First-principles data

CuPt-ordered AlAs2Ga (11-20); RPBE; RPBE adsorption energy of O: 0.27 eV
Mn3FeCo4 [P4/mmm], (001) surface; RPBE; RPBE adsorption energy of O: -0.80 eV; RPBE adsorption energy of C: 1.00 eV; RPBE adsorption energy of C relative to that of O: 1.81 eV
MnFe4SiB2 [I4/mcm], (102) surface, slab: large; RPBE; RPBE adsorption energy of O: -0.845 eV
TaNi6Ga [P4/mmm], (112) surface; RPBE; RPBE adsorption energy of O: -0.98 eV; RPBE adsorption energy of S: -2.30 eV; RPBE adsorption energy of O relative to that of S: 1.32 eV
ScRh3Ga2 [Cmmm]; RPBE (remark: −0.27 eV on another face); RPBE adsorption energy of O: 0.68 eV
Fe4Ag [Fmmm], (001) surface; RPBE; RPBE adsorption energy of O: 0.01 eV; RPBE adsorption energy of C: 1.53 eV; RPBE adsorption energy of C relative to that of O: 1.521 eV
La4Bi2Te [I4/mmm], (001) surface, slab: large; RPBE; RPBE adsorption energy of O: -1.175 eV; adsorption energy of OOH calculated with the RPBE functional: 2.19 eV; O adsorption energy minus OOH adsorption energy (RPBE): -3.36 eV
Ir3Si (101) [I4/mcm]; RPBE; RPBE adsorption energy of O: 0.63 eV; RPBE adsorption energy of N: -0.19 eV; RPBE adsorption energy of N relative to that of O: -0.821 eV
tetragonal Si3W5 (101); RPBE; RPBE adsorption energy of O: -1.36 eV
Heusler Co2FeGe (110) [Fm-3m]; RPBE; RPBE adsorption energy of O: 0.03 eV
Fe3Pt3V2 (001) [P4/mmm], slab: large; RPBE; RPBE adsorption energy of O: -0.702 eV
PtTe5 (001) [P2/m]; RPBE (remark: relaxed again to a volume 10% larger than its try's); RPBE adsorption energy of O: 1.849 eV; adsorption energy of OOH calculated with the RPBE functional: 4.47 eV; O adsorption energy minus OOH adsorption energy (RPBE): -2.62 eV
Co9Ge4B2 [I-42m], (110) surface, slab: large; RPBE; RPBE adsorption energy of O: 0.058 eV
Ga2Zr3 (211) [P4/mbm]; RPBE; RPBE adsorption energy of O: -3.141 eV
BIrPd (101) [Fdd2]; RPBE; RPBE adsorption energy of O: -0.22 eV; RPBE adsorption energy of C: 2.10 eV; RPBE adsorption energy of C relative to that of O: 2.321 eV
FeIr2U (001) [P4/mmm], slab: large; RPBE; RPBE adsorption energy of O: -0.90 eV